H adatom on clean InAs(110), coverage 0.64 per nm² / HSE06-D3//r2SCAN+rVV10 (remark: the same calculation in r2SCAN+rVV10 missed its lab check) / adsorption energy (negative if bound) -1.72 eV / adsorption energy (against half a free H2 molecule) 0.55 eV
SiMe3(NHSiMe3) adsorbed on bare InP(110), coverage 0.68 per nm², intact / ωB97M-V//r2SCAN+rVV10 (remark: the same calculation in r2SCAN+rVV10 missed its lab check) / adsorption energy (negative if bound) -1.21 eV
phenol adsorbed on a free monolayer of MoS2, coverage 0.72 per nm², intact / ωB97M-V//r2SCAN+rVV10 (remark: not checked against measurements) / adsorption energy (negative if bound) -0.70 eV
HfCp(NMe2)3 adsorbed on bare β-Mo2N(001), coverage 0.69 per nm², intact / r2SCAN+rVV10 (remark: this method missed its lab check; the surface is metastable, as it has a lower form) / adsorption energy (negative if bound) -3.23 eV
HCl on the (0001) face of β-Si3N4 with surface densities of 6.0 nm⁻² Cl and 6.0 nm⁻² NH, coverage 0.67 per nm², intact / RPBE-D3//r2SCAN+rVV10 (remark: not checked against measurements) / adsorption energy (negative if bound) -0.17 eV
Ru(C2H5)Cp(CO)2 adsorbed on Ru(10-15) / rev-vdW-DF2 (remark: this method missed its lab check) / adsorption energy (negative if bound) -3.49 eV / formation energy (against Ru(s), CH4(g), H2O(g) and H2(g)) 7.71 eV
MeCHO adsorbed on amorphous SiO2 with 4.1 F per nm², coverage 0.69 per nm², intact / HSE06-D3//r2SCAN+rVV10 (remark: not checked against measurements; one small patch, and a learned potential made the glass; the surface is metastable, as it has a lower form; at best metastable, as a reacted form is lower in r2SCAN+rVV10) / adsorption energy (negative if bound) -0.48 eV
atomic Cl adsorbed on hydroxylated α-Al2O3(1-102), with 4.1 terminal OH and 4.1 bridging OH per nm², coverage 0.82 per nm² / rev-vdW-DF2//r2SCAN+rVV10 (remark: not checked against measurements) / adsorption energy (negative if bound) -1.42 eV / adsorption energy (against half a free Cl2 molecule) -0.01 eV
HN(CH3)2/Cu(111) / r2SCAN+rVV10//rev-vdW-DF2 (remark: the same calculation in rev-vdW-DF2 missed its lab check) / adsorption energy (negative if bound) -1.07 eV / formation energy (against CH4(g), NH3(g) and H2(g)) 1.04 eV
GaEt3 adsorbed on bare NiSi(010), in the setting Pnma, whose b is the shortest axis, coverage 0.89 per nm², intact / rev-vdW-DF2 (remark: not checked against measurements; may include a relaxation of the slab itself; partly dissociated, with a bond stretched by over 18%; the thin slab distorts; the surface is metastable, as it has a lower form; at best metastable, as a reacted form is lower in r2SCAN+rVV10) / adsorption energy (negative if bound) -1.33 eV
OH adsorbed on hydroxylated monoclinic ZrO2(-111), with 4.5 bridging OH per nm², coverage 0.75 per nm², intact / rev-vdW-DF2//r2SCAN+rVV10 (remark: not checked against measurements) / adsorption energy (negative if bound) -1.71 eV
In(NMe2)3 adsorbed on bare bixbyite In2O3(111), coverage 0.56 per nm², intact / HSE06-D3//r2SCAN+rVV10 (remark: not checked against measurements; counts from the monomer, though the vapour can be largely dimers) / adsorption energy (negative if bound) -4.02 eV
SiCl3OCH(CH3)2 adsorbed on Si-terminated C49-TiSi2(021) (axes a < c < b) / r2SCAN+rVV10//rev-vdW-DF2 (remark: the same calculation in rev-vdW-DF2 missed its lab check) / adsorption energy (negative if bound) -0.55 eV / formation energy (against CH4(g), H2O(g), SiH4(g), HCl(g) and H2(g)) -1.77 eV
CH3OH(ads) on CoAl(110) with Al/Co termination / optB88-vdW//rev-vdW-DF2 (remark: the same calculation in rev-vdW-DF2 missed its lab check) / adsorption energy (negative if bound) -0.66 eV / formation energy (against CH4(g), H2O(g) and H2(g)) 0.49 eV
Ru(EtCp)2 adsorbed on Si0.5Ge0.5(100), with OH on each dimer's Si and H on its Ge, on alternate sides of the row, coverage 0.82 per nm², intact / HSE06-D3//r2SCAN+rVV10 (remark: not checked against measurements; one random arrangement of the alloy) / adsorption energy (negative if bound) -1.03 eV
butanal adsorbed on TiN(111), with a full layer of O in the places of the next N, and H on one O in three, coverage 1.08 per nm², intact / rev-vdW-DF2 (remark: not checked against measurements; an idealized termination; at best metastable, as a reacted form is lower in r2SCAN+rVV10) / adsorption energy (negative if bound) -0.71 eV
tBuCOOH adsorbed on hydroxylated monoclinic HfO2(-111), with 2.3 terminal OH and 2.3 bridging OH per nm², coverage 0.76 per nm², intact / r2SCAN+rVV10 (remark: not checked against measurements; at best metastable, as a reacted form is lower in r2SCAN+rVV10) / adsorption energy (negative if bound) -1.75 eV
AlMe3 adsorbed on a free monolayer of WS2, coverage 0.72 per nm², intact / RPA@PBEsol//r2SCAN+rVV10 (remark: not checked against measurements; counts from the monomer, though the vapour can be largely dimers) / adsorption energy (negative if bound) -0.40 eV
MoO2Cl2 on chlorinated r-TiO2(110) with terminal and bridging Cl densities of 2.6 and 2.6 nm⁻², coverage 0.87 per nm², intact / ωB97M-V//r2SCAN+rVV10 (remark: not checked against measurements; depends on the slab's thickness) / adsorption energy (negative if bound) -1.37 eV
HF adsorbed on GaN(0001), with H on three in four of the top Ga atoms, coverage 0.95 per nm², intact / rev-vdW-DF2//r2SCAN+rVV10 (remark: not checked against measurements; the slab has an unscreened polarization field) / adsorption energy (negative if bound) -0.69 eV
surface-bound SiCl2F2 on PtSi (011) in the b < a < c axis setting, Si-terminated / optB88-vdW//rev-vdW-DF2 (remark: the same calculation in rev-vdW-DF2 missed its lab check) / adsorption energy (negative if bound) -0.44 eV / formation energy (against HF(g), SiH4(g), HCl(g) and H2(g)) -4.72 eV
Br adatom on clean W(110), coverage 0.88 per nm² / RPBE (remark: the same calculation in r2SCAN+rVV10 missed its lab check) / adsorption energy (negative if bound) -3.35 eV / adsorption energy (against half a free Br2 molecule) -2.23 eV
NH on an otherwise clean Rh(111) surface, coverage 1.01 per nm², intact / RPBE (remark: the same calculation in r2SCAN+rVV10 missed its lab check) / adsorption energy (negative if bound) -4.13 eV
Hf(OMe)4 adsorbed on bare RuO2(110), coverage 0.85 per nm², intact / vdW-DF2 (remark: the same calculation in r2SCAN+rVV10 missed its lab check; counts from the monomer, though the vapour can be largely dimers) / adsorption energy (negative if bound) -2.91 eV
AlI on Al-terminated θ-CuAl2(001) / rev-vdW-DF2 (remark: this method missed its lab check) / adsorption energy (negative if bound) -1.92 eV / formation energy (against Al(s), HI(g) and H2(g)) -1.43 eV
GaCl3 adsorption complex on hydroxylated wz-ZnO(10-10) (3.0 terminal OH/nm², 3.0 bridging OH/nm², 3.0 H2O/nm²), coverage 0.75 per nm², intact / RPBE-D3//r2SCAN+rVV10 (remark: not checked against measurements; counts from the monomer, though the vapour can be largely dimers; a bond of the surface opens) / adsorption energy (negative if bound) -1.80 eV
CH3CH2CH3(ads) on IrAl(110) with Al/Ir termination / RPBE//rev-vdW-DF2 (remark: the same calculation in rev-vdW-DF2 missed its lab check) / adsorption energy (negative if bound) 0.21 eV / formation energy (against CH4(g) and H2(g)) 1.81 eV
MeCHO adsorbed on Si(100)-(2×1), with one H on each dimer atom, coverage 0.85 per nm², intact / r2SCAN+rVV10 (remark: not checked against measurements; at best metastable, as a reacted form is lower in r2SCAN+rVV10) / adsorption energy (negative if bound) -0.31 eV
SiMe3(OMe) adsorbed on bare RuAl(110), coverage 1.00 per nm², intact / vdW-DF2 (remark: the same calculation in r2SCAN+rVV10 missed its lab check; at best metastable, as a reacted form is lower in r2SCAN+rVV10) / adsorption energy (negative if bound) -0.58 eV
Ni(CH2CHCH2)2/Ni(111) / optB88-vdW//rev-vdW-DF2 (remark: the same calculation in rev-vdW-DF2 missed its lab check) / adsorption energy (negative if bound) -1.94 eV / formation energy (against Ni(s), CH4(g) and H2(g)) 5.32 eV
HCl on the hydrogen-terminated diamond (111) surface (one H per top-layer C atom), coverage 1.14 per nm², intact / RPA+rSE@PBEsol//r2SCAN+rVV10 (remark: not checked against measurements) / adsorption energy (negative if bound) -0.12 eV
Si2Cl6 adsorption on clean P4_2/mnm SnO2(110), coverage 0.78 per nm², intact / ωB97M-V//r2SCAN+rVV10 (remark: not checked against measurements; depends on the slab's thickness; at best metastable, as a reacted form is lower in r2SCAN+rVV10) / adsorption energy (negative if bound) -1.14 eV